crystal & space group & case & observed & functional & remark & result \\
\hline
hexagonal V$_3$PdSb$_3$ & P6$_3$/mmc & - & - & r2SCAN+rVV10 & - & calculated band gap 0.0 eV \\
tetragonal Mg$_2$MnNi$_4$Al & I4/mmm & - & - & r2SCAN meta-GGA & - & enthalpy of formation -0.3 eV per atom \\
hexagonal ScZr$_3$N$_5$ & P6$_3$/mmc & - & - & r2SCAN meta-GGA & - & calculated min. direct gap 1.52 eV \\
monoclinic ZnGeSiO$_5$ & C2/c & - & - & r2SCAN+rVV10 & - & calculated band gap 3.8 eV \\
monoclinic Hg$_3$Cd$_4$Te$_6$I$_2$(110) & Cm & - & - & r2SCAN meta-GGA & - & surface formation energy 0.2 J/m2 \\
triclinic Cu$_3$NiO$_4$ & P-1 & - & - & r2SCAN+U & - & magnetization M 0.0 μB/atom \\
cubic TiW$_2$Al(210) & Fm-3m & - & - & r2SCAN meta-GGA & perhaps lowered by a distortion & surface formation energy 1.8 J/m2 \\
rhombohedral ZnGaSnSb$_3$ & R3m & - & - & r2SCAN+rVV10 & - & mass per unit volume 6.04 g cm⁻³; decomposition energy (negative if stable) 134 meV per atom; cohesive energy 2.75 eV per atom; density of states at the Fermi level 0.44 per eV per atom \\
orthorhombic Pt$_4$Ge$_5$ & Pmn2$_1$ & - & - & r2SCAN meta-GGA & - & average volume per atom 17 Å³ per atom \\
Y2Fe3Ru & R-3m & (21-31) surface & - & r2SCAN meta-GGA & - & surface formation energy 1.7 J/m2 \\
tetragonal KAuSe$_2$ & P4/mbm & - & - & r2SCAN+rVV10 & - & magnetization M 0.0 μB/atom \\
hexagonal Ta$_2$MoFe$_6$ & P6$_3$mc & - & - & r2SCAN meta-GGA & - & average volume per atom 13 Å³ per atom \\
hexagonal TiTa$_3$N$_6$ & P6$_3$/mcm & - & - & r2SCAN meta-GGA & - & average volume per atom 12 Å³ per atom \\
monoclinic NiTi$_7$N$_8$(001) & P2$_1$/m & - & - & r2SCAN meta-GGA & - & surface formation energy 1.2 J/m2 \\
tetragonal FePdAs & P4/nmm & j: 0.4, double counting: fixed, bands: r2scan, kelvin: 600 & - & r2SCAN+DMFT at 600 K with J = 0.4 eV and a fixed double counting & - & minimum of the magnetic-ion character at the VBM and at the CBM (DMFT, 0 if gapless or if the gap is set by a wide band) 0.00 % \\
CaCuO2 & Cmmm & - & CaCuO2 (P4/mmm): ordered moment = 0.51 μB (for Cu) & r2SCAN+U+rVV10 & - & maximum local magnetic moment 0.58 Bohr magnetons; μ_0M_s 0.00 T; energy by which FM order is favored over the best competing order -125 meV per magnetic atom \\